DFT results

r2SCAN ΔSCF on r2SCAN+rVV10 geometries run on bare Au(111) surface, surface Au atom (bonded to H and 9 Au; 0.1 Å above the adsorbate-free surface's top heavy atom; one of 4 alike) beside the adsorbed product of the step H2 → H* + H* (H2 dissociates at a bond to H), at a coverage of 0.86/nm² (remark: the real surface's full reconstruction is left out; the product may have lower forms) finished: BE(Au 4f7/2) relative to the Fermi edge with single-line experimental calibration = 83.73 eV, Au 4f7/2 binding energy shift relative to the substrate peak = -0.21 eV, Au 4f7/2 core-level shift excluding final-state screening, relative to the same line of the substrate = -0.20 eV, screening component of the substrate-referenced gold 4f7/2 binding-energy shift = -0.01 eV